Computed values

[r2SCAN on HSE06 geometries] monoclinic HfO₂ (P2₁/c), Niᵢ center, charge +3, spin 1/2, about C1 symmetry, nucleus: Ni with 4 O at 1.83 Å and 2 Hf at 2.56 to 2.61 Å, part of the defect and with the most spin (remark: not checked against measurements): quadrupole coupling eQVzz/h of ⁶¹Ni = 39.8 MHz
[DD-PBE0 on HSE06 geometries] ZnO, Ni_Zn center, charge +1, spin 3/2, about C3v symmetry, nucleus: Ni with 4 O at 1.86 to 1.87 Å, part of the defect and with the most spin (remark: not checked against measurements): quadrupole coupling eQVzz/h of ⁶¹Ni = -2.33 MHz
[HSE06] bixbyite In2O3 (Ia-3), Ni on In's site, charge -1, spin 1, on the In site with 6 O at a mean 2.18 Å, about S6 symmetry, nucleus: Ni with 6 O at 2.15 Å, part of the defect and with the most spin (remark: not checked against measurements): quadrupole coupling eQVzz/h of ⁶¹Ni = -3.10 MHz, field-gradient asymmetry η = 0.00
[HSE06] 4H-SiC (P63mc), interstitial Ni, 4H polytype, charge +2, spin 1, about C3v symmetry, nucleus: Ni with 6 C at 2.08 to 2.26 Å and 6 Si at 2.15 to 2.56 Å, part of the defect and with the most spin (remark: not checked against measurements): quadrupole coupling eQVzz/h of ⁶¹Ni = 0.52 MHz
[r2SCAN on HSE06 geometries] monoclinic Ga₂O₃, Ni_Ga center, charge 0, spin 1/2, on the Ga site with 6 O at a mean 2.00 Å, about C1 symmetry, nucleus: Ni with 6 O at 1.89 to 2.12 Å, part of the defect and with the most spin (remark: not checked against measurements): quadrupole coupling eQVzz/h of ⁶¹Ni = -41.4 MHz
[r2SCAN on HSE06 geometries] GaN, Niᵢ center, charge +2, spin 1, about C3v symmetry, nucleus: Ni with 6 N at 2.08 to 2.33 Å and 6 Ga at 2.29 to 2.63 Å, part of the defect and with the most spin (remark: not checked against measurements): quadrupole coupling eQVzz/h of ⁶¹Ni = -1.25 MHz
[PBEsol on HSE06 geometries] Si, Ni_Si center, charge -2, spin 1, about C3v symmetry, nucleus: Ni with 4 Si at 2.25 to 2.26 Å, part of the defect and with the most spin (remark: not checked against measurements): quadrupole coupling eQVzz/h of ⁶¹Ni = -25.7 MHz